## germanium-doped GaSb (F-43m) with a dopant concentration of 5.5×10²⁰ atoms/cm³ (3.12% of the gallium replaced), periodic array of neutral dopants, at the undoped r2SCAN+rVV10 lattice, no spin-orbit coupling
LAK on r2SCAN geometries results
remark: the same calculation in HSE06 missed its lab check
calculated Eg(charged) − Eg(neutral) for the undoped host with as many extra electrons in jellium: -0.005 eV

## BP (F-43m) with 6.25% of the P atoms replaced by Te (2.7×10²¹ cm⁻³), periodic array of neutral dopants, at the undoped r2SCAN lattice, no spin-orbit coupling
TASK on r2SCAN geometries results
remark: the same calculation in HSE06 missed its lab check
calculated Eg(charged) − Eg(neutral) for the undoped host with as many extra electrons in jellium: -0.038 eV
optical mass of the pristine host at the same free-electron density with compensating jellium: 0.416 m_e
unscreened Drude plasma energy with the dopants replaced by jellium at the same free-electron density: 2.98 eV

## Ia-3 phase of In2O3 with hydrogen incorporated at 1.04% of its oxygen sites (4.8×10²⁰ dopants per cm³), periodic array of neutral dopants, at the undoped r2SCAN lattice, no spin-orbit coupling
LAK on r2SCAN geometries results
remark: the same calculation in HSE06 missed its lab check
calculated Eg(charged) − Eg(neutral) for the undoped host with as many extra electrons in jellium: -0.002 eV
blue shift of the absorption edge of the undoped host at the same electron concentration in jellium: 0.820 eV
optical mass of the pristine host at the same free-electron density with compensating jellium: 0.334 m_e
unscreened Drude plasma energy with the dopants replaced by jellium at the same free-electron density: 1.40 eV

## gallium-doped Si3Ge (P-4m2) containing 1.9×10²⁰ cm⁻³ of substitutional Ga_Si (0.521% of that sublattice), ordered alloy, periodic array of neutral dopants, site beside 2 Si and 2 Ge, at the undoped r2SCAN lattice, site symmetry mm2, no spin-orbit coupling
LAK on r2SCAN geometries results
remark: the same calculation in HSE06 missed its lab check; another form is close in energy, and other methods may prefer it
calculated shift in band-gap energy when the undoped host is given as many holes, balanced by a uniform negative background charge: 0.004 eV
optical mass of the pristine host at the same hole density with compensating jellium: 0.329 m_e
unscreened plasma energy Ep of the host crystal with the same hole density compensated by jellium instead of dopant ions: 0.889 eV

## arsenic-doped ZnTe (F-43m) with a dopant concentration of 2.8×10²⁰ atoms/cm³ (1.56% of the tellurium replaced), periodic array of neutral dopants, at the undoped r2SCAN+rVV10 lattice, no spin-orbit coupling
DFT-r2SCAN results
remark: the same calculation in HSE06 missed its lab check
calculated shift in band-gap energy when the undoped host is given as many holes, balanced by a uniform negative background charge: 0.005 eV
optical band gap widening (undoped host, same hole concentration, jellium background): 0.203 eV
optical mass of the pristine host at the same hole density with compensating jellium: 0.510 m_e
unscreened plasma energy Ep of the host crystal with the same hole density compensated by jellium instead of dopant ions: 0.867 eV

## GaSb (F-43m) with 6.25% of the Sb atoms replaced by Ge (1.1×10²¹ cm⁻³), periodic array of neutral dopants, at the undoped r2SCAN+rVV10 lattice, no spin-orbit coupling
HSE06 on r2SCAN geometries results
remark: this method missed its lab check
calculated shift in band-gap energy when the undoped host is given as many holes, balanced by a uniform negative background charge: -0.028 eV
optical band gap widening (undoped host, same hole concentration, jellium background): 0.669 eV
optical mass of the pristine host at the same hole density with compensating jellium: 0.349 m_e
unscreened plasma energy Ep of the host crystal with the same hole density compensated by jellium instead of dopant ions: 2.08 eV

## yttrium-doped R3m InGaZnO4 with a dopant concentration of 1.4×10²¹ cm⁻³ (11.1% of the zinc sites), crystal with Ga and Zn in separate layers, periodic array of neutral dopants, at the undoped r2SCAN lattice, no spin-orbit coupling
HSE06 on r2SCAN geometries results
remark: this method missed its lab check
calculated Eg(charged) − Eg(neutral) for the undoped host with as many extra electrons in jellium: -0.130 eV
blue shift of the absorption edge of the undoped host at the same electron concentration in jellium: 1.257 eV
optical mass of the pristine host at the same free-electron density with compensating jellium: 0.443 m_e
unscreened Drude plasma energy with the dopants replaced by jellium at the same free-electron density: 2.06 eV

## In-doped wurtzite CdSe (P6₃mc) with 6.25% of the Cd sites replaced by In (1.1×10²¹ cm⁻³), periodic array of neutral dopants, at the undoped r2SCAN+rVV10 lattice, no spin-orbit coupling
LAK on r2SCAN geometries results
remark: the same calculation in HSE06 missed its lab check
calculated Eg(charged) − Eg(neutral) for the undoped host with as many extra electrons in jellium: -0.008 eV
blue shift of the absorption edge of the undoped host at the same electron concentration in jellium: 1.495 eV
optical mass of the pristine host at the same free-electron density with compensating jellium: 0.472 m_e
unscreened Drude plasma energy with the dopants replaced by jellium at the same free-electron density: 1.79 eV

## ZnO (P63mc) with H on 1.39% of the O sites (5.9×10²⁰ cm⁻³), periodic array of neutral dopants, at the undoped r2SCAN lattice, no spin-orbit coupling
LAK on r2SCAN geometries results
remark: the same calculation in HSE06 missed its lab check
calculated Eg(charged) − Eg(neutral) for the undoped host with as many extra electrons in jellium: -0.004 eV
blue shift of the absorption edge of the undoped host at the same electron concentration in jellium: 0.920 eV
optical mass of the pristine host at the same free-electron density with compensating jellium: 0.398 m_e
unscreened Drude plasma energy with the dopants replaced by jellium at the same free-electron density: 1.43 eV

## cubic SrTiO3 (Pm-3m) with H on 2.08% of the O sites (1.0×10²¹ cm⁻³), periodic array of neutral dopants, at the undoped r2SCAN lattice, no spin-orbit coupling
LAK on r2SCAN geometries results
remark: the same calculation in HSE06 missed its lab check
calculated Eg(charged) − Eg(neutral) for the undoped host with as many extra electrons in jellium: 0.090 eV
optical mass of the pristine host at the same free-electron density with compensating jellium: 0.772 m_e
unscreened Drude plasma energy with the dopants replaced by jellium at the same free-electron density: 1.37 eV

## Sn-doped InN (P63mc, 1.39% of In sites substituted, 4.5×10²⁰ cm⁻³), periodic array of neutral dopants, at the undoped r2SCAN lattice, no spin-orbit coupling
TASK on r2SCAN geometries results
remark: the same calculation in HSE06 missed its lab check
calculated Eg(charged) − Eg(neutral) for the undoped host with as many extra electrons in jellium: -0.024 eV
blue shift of the absorption edge of the undoped host at the same electron concentration in jellium: 1.263 eV
optical mass of the pristine host at the same free-electron density with compensating jellium: 0.307 m_e
unscreened Drude plasma energy with the dopants replaced by jellium at the same free-electron density: 1.41 eV

## carbon-doped GaP (F-43m) with a dopant concentration of 3.9×10²⁰ atoms/cm³ (1.56% of the phosphorus replaced), periodic array of neutral dopants, at the undoped r2SCAN lattice, no spin-orbit coupling
TASK on r2SCAN geometries results
remark: the same calculation in HSE06 missed its lab check
calculated shift in band-gap energy when the undoped host is given as many holes, balanced by a uniform negative background charge: 0.012 eV
optical mass of the pristine host at the same hole density with compensating jellium: 0.424 m_e
unscreened plasma energy Ep of the host crystal with the same hole density compensated by jellium instead of dopant ions: 1.12 eV

## InN (P63mc) with Ge on 2.78% of the In sites (8.9×10²⁰ cm⁻³), periodic array of neutral dopants, at the undoped r2SCAN lattice, no spin-orbit coupling
LAK on r2SCAN geometries results
remark: the same calculation in HSE06 missed its lab check
calculated Eg(charged) − Eg(neutral) for the undoped host with as many extra electrons in jellium: -0.018 eV
blue shift of the absorption edge of the undoped host at the same electron concentration in jellium: 1.662 eV
optical mass of the pristine host at the same free-electron density with compensating jellium: 0.413 m_e
unscreened Drude plasma energy with the dopants replaced by jellium at the same free-electron density: 1.72 eV

## ZnTe (F-43m) with 6.25% of the Zn atoms replaced by Na (1.1×10²¹ cm⁻³), periodic array of neutral dopants, at the undoped r2SCAN+rVV10 lattice, no spin-orbit coupling
TASK on r2SCAN geometries results
remark: the same calculation in HSE06 missed its lab check
calculated shift in band-gap energy when the undoped host is given as many holes, balanced by a uniform negative background charge: 0.024 eV
optical band gap widening (undoped host, same hole concentration, jellium background): 0.474 eV
optical mass of the pristine host at the same hole density with compensating jellium: 0.542 m_e
unscreened plasma energy Ep of the host crystal with the same hole density compensated by jellium instead of dopant ions: 1.68 eV

## AlP (F-43m) with Sn on 6.25% of the Al sites (1.5×10²¹ cm⁻³), periodic array of neutral dopants, at the undoped r2SCAN lattice, no spin-orbit coupling
LAK on r2SCAN geometries results
remark: the same calculation in HSE06 missed its lab check
calculated Eg(charged) − Eg(neutral) for the undoped host with as many extra electrons in jellium: -0.013 eV
optical mass of the pristine host at the same free-electron density with compensating jellium: 0.483 m_e
unscreened Drude plasma energy with the dopants replaced by jellium at the same free-electron density: 2.08 eV

## InGaZnO4 (R3m) with Ta on 11.1% of the Ga sites (1.4×10²¹ cm⁻³), crystal with Ga and Zn in separate layers, periodic array of neutral dopants, at the undoped r2SCAN lattice, site symmetry m, no spin-orbit coupling
HSE06 on r2SCAN geometries results
remark: this method missed its lab check; another form is close in energy, and other methods may prefer it
calculated Eg(charged) − Eg(neutral) for the undoped host with as many extra electrons in jellium: -0.200 eV
blue shift of the absorption edge of the undoped host at the same electron concentration in jellium: 1.808 eV
optical mass of the pristine host at the same free-electron density with compensating jellium: 0.593 m_e
unscreened Drude plasma energy with the dopants replaced by jellium at the same free-electron density: 2.52 eV